{"compound": "In2PF", "space_group": "P4/nmm", "method": "SevenNet-l3i5 (machine-learned potential)", "formation enthalpy [eV/atom]": -0.86}